Computed values

Calculations on the O self-interstitial (O_i) in monoclinic ZrO2 (P21/c) (charge 0, on the O site with 3 Zr at 2.05 to 2.16 Å, atom: Zr with 8 O at 2.09 to 2.31 Å, 2.2 Å from the defect) with PBEsol ΔSCF on r²SCAN geometries (remark: such values missed their lab check, which had only other elements) yield a core-level Zr 3d binding-energy shift (relative to the perfect crystal) of 0.22 eV.
With r²SCAN with HSE06 band edges, we obtain for a H interstitial defect (H_i) in B4C (Cm) (μ_i = μ_i(pure element) for every species) (remark: a lower state may be missing; not checked against measurements) a formation energy with Fermi level in mid gap of 1.72 eV and a most stable charge with Fermi level in mid gap of 1 e.
Calculations on C on B's site in Al7BN8 (Cm) (an ordered alloy) with r2SCAN yield a distance from the C atom to its nearest neighbour, N (charge +1) of 1.42 Å, a displacement of the C atom from the lattice site (charge +1) of 0.50 Å, a distance from the C atom to its nearest neighbour, N (charge 0) of 1.48 Å, a displacement of the C atom from the lattice site (charge 0) of 0.48 Å, a distance from the C atom to its nearest neighbour, N (charge -1) of 1.55 Å and a displacement of the C atom from the lattice site (charge -1) of 0.97 Å.
With r²SCAN on r²SCAN+rVV10 geometries, we obtain for a surface Mo atom (bonded to 10 Mo, and to N and C of the adsorbate; level with the adsorbate-free surface's top heavy atom; one of 2 alike) beside intact adsorbed 1,3-dimethylimidazol-2-ylidene on Mo(110) (clean surface) (areal coverage of 0.89 per square nanometer) a Bader charge of Mo (ground state) of 0.36 e and a Bader charge of Mo (with the core hole, counting its charge) of -0.10 e.
Calculations on an O atom (bonded to 2 In and 2 Ga; 2.90 Å from the defect) at an O vacancy holding one H (charge +1; as H on metal; the missing O was bonded to 2 In and 1 Ga; nearest metals Ga at 1.8 Å, In at 2.6 Å, In at 2.6 Å, Ga at 2.9 Å and In at 3.6 Å) in amorphous In-Ga oxide (In:Ga = 3:1) with r2SCAN (remark: not checked against measurements; a learned potential made the glass; without the cell's charged background, about 0.2 eV higher per unit of positive charge; with the core hole its sign may differ) yield an initial-state O 1s binding-energy shift (relative to its element's mean in the defect-free film) of 0.47 eV and an initial-state O 1s binding-energy shift (relative to the same atom without the defect) of 0.05 eV.
Calculations on the reaction SiBr2* → SiBr* + Br* on Si-terminated C54-TiSi2(111) precovered with 17.6 Si per nm² (1.36 nm² cell) with harmonic transition-state theory on optB88-vdW//rev-vdW-DF2 (remark: the same calculation in rev-vdW-DF2 missed its lab check on clean surfaces' barriers; the layer has a lower arrangement that the search missed; the barrier may be far too high, as the path may not begin at the reactant's lowest pose; the surface itself rearranges; the layer rearranges into a lower form than its reference; the search may have missed a lower arrangement of the layer) yield a log10 of the reaction probability per collision from the gas (300 °C) of 0.0.
With HSE06 ΔSCF, we obtain for a Hf atom (bonded to 6 O at 1.95 to 2.43 Å; 5.9 Å into the amorphous HfO2 from the interface) in a stack of all-amorphous HfO2-on-InGaZn4O7 stack (remark: atoms' shifts narrowly missed their lab check; one small model of the interface; the frozen core made Hf's shifts 21% too large in test molecules) a core-level Hf 4f binding-energy shift (relative to the mean line inside the amorphous HfO2) of 0.29 eV.
With r²SCAN molecular dynamics, we obtain for one impact of a neutral 25 eV Ar atom on restructured variant of non-crystalline Si3N4 carrying both NH and F (incident along the normal, aimed at a point 0.1 Å from the highest Si atom, on a line that passes 0.69 Å from F 0.6 Å above the top and 0.10 Å from Si 0.8 Å below the top, slab at 0 K) (remark: not checked against measurements; one trajectory, not a mean; a learned potential made the glass) a number of the slab's bonds left broken (between the atoms that remain, after relaxing) of 1 and a number of new bonds in the slab (between the atoms that remain, after relaxing) of 1.
Calculations on the gas-phase reaction BiH2Me → BiH + CH4 with PBE0-D3(BJ) (remark: not checked against measurements; the products need a change of spin) yield an activation enthalpy at 298 K (one step) of 146.2 kJ/mol and an activation entropy at 298 K and 1 bar (one step) of 5 J/(mol K).
With r2SCAN, we obtain for Gd-substituted wurtzite Al0.67Sc0.33N (12.5% cation-site substitution) (zero stress, one Al26Sc16Gd6N48 SQS supercell, coherent switching path through the planar layered-hexagonal structure) a spontaneous polarization (half the charge switched along c) of 98.0 μC/cm².
Calculations on the recoil ejection of MgF from the surface of fluorinated MgO(111), with 13.1 bridging F per nm² (kick along the outward normal to the group MgF as a whole with ligands that it shared with its neighbours, which has 3 Mg-O, 2 Mg-F and 2 F-Mg bonds to the surface and whose Mg lies 0.96 Å below the highest atom, 0.91 nm² cell at 0 K) with RPBE on r²SCAN geometries (remark: not checked against measurements) yield a frozen-atom removal energy (to take neutral MgF far away with every atom frozen) of 9.05 eV.
Calculations on Hdmap adsorbed on Ni/Si-terminated NiSi(111) (Hdmap: 1-dimethylamino-2-propanol) with rev-vdW-DF2 (remark: this method missed its lab check on binding energies) yield a harmonic free energy of adsorption at 10 Pa (200 °C) of 0.10 eV, a harmonic free energy of adsorption at 10 Pa (300 °C) of 0.38 eV and a harmonic free energy of adsorption at 10 Pa (400 °C) of 0.66 eV.
Calculations on hydrogen interstitial (H_i) in amorphous In-Zn oxide with In:Zn = 1:1 (162-atom cell, configuration 3) with HISS (remark: a learned potential made the glass; the activation energy is too high, to judge by measurements) yield a long-range migration barrier from the deepest site (charge +1) of 1.35 eV.
With r²SCAN+rVV10, we obtain for a polar Pca2_1 Hf0.5Zr0.5O2(001) slab between two CoAl(110) electrodes held at the same potential (8 cation planes thick, ordered alloy, CsCl-type CoAl strained to fit the film, abrupt single-domain model, polarization counted from cubic fluorite, polarized from bottom to top, with one O moved from the film's outermost layer into the electrode at the top interface, one per 79 Å², neutral cell) (remark: not checked against measurements; the electrode is strained by up to 6.9%; an unfinished lab check has two electrodes in the wrong order) an energy to move that O into the electrode of 2.93 eV.
Calculations on a top Ti atom (originally bonded to 5 O) carrying 2 CH3COO (the surface has 2 H on its O atoms) on clean rutile TiO2(110) surface (1.15 nm² slab cell) with r²SCAN+rVV10 (remark: a state may be metastable; sensitive to the slab's thickness) yield a Bader charge of the Ti atom of 2.35 e, a total Bader charge of the ligands of -1.25 e, an outward displacement of the Ti atom of 0.75 Å, a length of the Ti atom's shortest bond to the surface of 1.92 Å and a number of the Ti atom's remaining bonds to the surface of 4.
With r2SCAN, we obtain for a freestanding NW (wire axis ∥ [111], D = 0.57 nm) of Nb (Im-3m) (4 atoms per unit cell) (remark: magnetic here, unlike the bulk, perhaps spuriously) a largest atomic magnetic moment of 0.24 μB, a lowest atomic magnetic moment (negative if opposed to the largest) of 0.23 μB and a net sum of the atomic magnetic moments (per 4-atom cell) of 0.94 μB.
With ωB97M-V//ωB97X-D3(BJ), we obtain for gaseous Rh(hfac) (name: (hexafluoroacetylacetonato)rhodium) (remark: a ground state's spin is unsure) a ground-state spin multiplicity of 3.
Calculations on a C atom (bonded to 1 C at 1.47 Å and 3 Si at 1.79 to 1.82 Å; bonded to the added C; 7.3 Å into the 4H-SiC from the interface) at interstitial C (charge -2; 6.5 Å into the 4H-SiC from the interface) in a stack of SiO2 layer on the 4H-SiC(11-20) surface with HSE06 ΔSCF (remark: atoms' shifts narrowly missed their lab check; one small model of the interface) yield a core-level C 1s binding-energy shift (relative to the same atom without the defect) of -1.85 eV.
Calculations on the reaction Co(tmeda)Cl2* → Co(CH3N(CH2)CH2CH2N(CH3)CH3)Cl2* + H* on Si-terminated CoSi2(111) (tmeda: tetramethylethylenediamine) with rev-vdW-DF2 (remark: this method puts whole depositions too far uphill) yield a reaction energy (each species adsorbed separately) of -0.38 eV.
With r²SCAN+rVV10, we obtain for a free-standing (001) film of 6 cation layers cut from polar orthorhombic (Pca21) Hf0.5Zr0.5O2 (polar axis c, Hf and Zr in alternate planes, with 1 × (OH⁻ added on the positive face and H⁺ added on the negative face) per 26 Å² cell) (remark: not checked against measurements) a surface energy (mean of both faces, relative to the crystal and free H2O at 0 K) of 1.5 J/m², an energy relative to the bulk monoclinic (P21/c) phase and free H2O at 0 K of 444.2 meV per cation and an energy of the crystal that it was cut from relative to the bulk monoclinic (P21/c) phase of 39.3 meV per cation.
With r2SCAN, we obtain for C incorporated on the As sublattice (C_As) in ZB GaAs (charge -1, Td symmetry, atom: the defect's C, with 4 Ga as neighbours) a single-atom (Einstein) wavenumber (stiffest axis, with all other atoms held) of 545 cm-1, a single-atom (Einstein) wavenumber (middle axis, with all other atoms held) of 544 cm-1 and a single-atom (Einstein) wavenumber (softest axis, with all other atoms held) of 544 cm-1.
With optB88-vdW//rev-vdW-DF2, we obtain for CHCHNH2* dissociation to CHCHNH* + H* on the NiAl(110) surface exposing both Al and Ni (remark: not checked against measurements) a reaction energy (each species adsorbed separately) of -0.32 eV.
With ωB97M-V/SMD//B3LYP-D4, we obtain for the fourth transition state in the aqueous cleavage of the Si-N bond of Si(NH2)2-NH in the ring Si(NH2)2NH(SiH2NH)2 (a cluster model of silicon nitride) by water (helped by H3PO4) (3 further explicit waters, etchant at 1 mol/L, associative path; at this point: H transfer) a Si-N Wiberg bond order (bond to the leaving group) of 0.46, an intrinsic atomic orbital charge on the central Si of 1.75 e and an intrinsic atomic orbital charge on the leaving N of -0.95 e.
Calculations on an isolated system of one neutral hydrogen atom and one neutral lutetium atom (lowest state found, E(AB) − E(A) − E(B)) with scalar-relativistic LDA (remark: not checked against measurements) yield an interaction energy (0.7 Å apart) of 40.34 eV, an interaction energy (0.8 Å apart) of 24.04 eV, an interaction energy (0.9 Å apart) of 14.36 eV, an interaction energy (1 Å apart) of 8.284 eV, an interaction energy (1.1 Å apart) of 4.280 eV and an interaction energy (1.2 Å apart) of 1.565 eV.
Calculations on the solution-phase equilibrium [VOF4(H2O)]⁻ ⇄ [VOF4(OH)]²⁻ + H⁺ (solvent: water) with ωB97M-V/SMD//B3LYP-D4 with 12 explicit outer waters (remark: this method missed its lab check; the method's mean absolute error on like measurements is 1.6 log units) yield a pKa at 25 °C of 7.5 and a standard Gibbs energy of reaction at 25 °C of 42.6 kJ/mol.
Calculations on a CuInP2S6-type monolayer of CuInP2S6 at the transition state of uniform reversal with its dipole like the polar form's (the polar form is taken with its dipole pointing up, in an applied vertical field D/ε0, positive upward, atoms held fixed) with r²SCAN+rVV10 (remark: not checked against measurements) yield an energy relative to its polar form at 2 V/nm of 260.95 meV per 10-atom cell.
With rev-vdW-DF2, we obtain for the reaction Rh(EtCp)(cod)* + O* → Rh(cod)* + cyclo[C(CH2CH3)(O)CHCHCHCH]* on Rh(111) (cod: 1,5-cyclooctadiene) (remark: this method missed its lab check; the path may rise further; only an estimate, as no saddle converged) an activation barrier from the separately adsorbed reactants of 0.67 eV.
With r²SCAN+rVV10, we obtain for the etch step CF4(g) → CF3 (on 1 O) + F (on 1 Hf) (CF4 breaking its C-F bond) on bare m-HfO2(-111) surface (1.31 nm² slab cell) a zero-point correction to the activation barrier (from the adsorbed state) of -0.05 eV, a zero-point correction to the transition-state energy (relative to the separated reactants) of -0.03 eV, a zero-point correction to the adsorption energy before reaction of 0.02 eV and a zero-point correction to the reaction energy (from the separated reactants to the product) of 0.03 eV.
Calculations on half-Heusler HfRuSb (r2SCAN-relaxed structure) with PBEsol + Boltzmann transport with a constant mean free path (remark: not checked against measurements) yield a transverse orbital magnetoresistance Δρ/ρ (averaged over three axes, with field times mean free path at 100 T nm) of 0.56 %, a transverse orbital magnetoresistance Δρ/ρ (averaged over three axes, with field times mean free path at 1000 T nm) of 21 %, a longitudinal orbital magnetoresistance Δρ/ρ (averaged over three axes, with field times mean free path at 100 T nm) of 0.42 % and a longitudinal orbital magnetoresistance Δρ/ρ (averaged over three axes, with field times mean free path at 1000 T nm) of 15 %.
Calculations on an isolated pair of neutral Cu and In atoms (lowest electronic state found, spin-unrestricted) with scalar-relativistic r²SCAN yield a net number of unpaired spins (1.3 Å apart) of 2, a net number of unpaired spins (1.4 Å apart) of 2, a net number of unpaired spins (1.5 Å apart) of 2, a net number of unpaired spins (1.6 Å apart) of 0.00, a net number of unpaired spins (1.8 Å apart) of 0.00 and a net number of unpaired spins (2 Å apart) of 0.00.
With HSE06, we obtain for a single Si atom adsorbed on a suspended 2H-WSe2 monolayer (remark: such sites, shapes and spins missed their lab check) a net spin moment (charge -1) of 1 μB, a distance from the Si atom to its nearest neighbour, Se (charge -1) of 2.29 Å, a height of the Si atom above the sheet's outer atomic plane (charge -1) of 2.29 Å and a Bader charge of the Si atom (charge -1) of 0.19 e.
Calculations on polar orthorhombic HfO2 (space group Pca2_1) with compensating V_O on 3.12% of O sites and Al on 12.5% of cation sites, the dopants filling adjacent cation planes normal to the b axis in turn (no applied stress, Hf28Al4O62 supercell, polarization reversed uniformly by way of the tetragonal phase) with r2SCAN (remark: not checked against measurements; the tetragonal structure is distorted) yield a switching barrier of 72.1 meV per formula unit, an energy of the reversed state relative to the start, with the dopants left in place of 49.7 meV per formula unit and a spontaneous polarization (half the charge switched along c) of 40.0 μC/cm².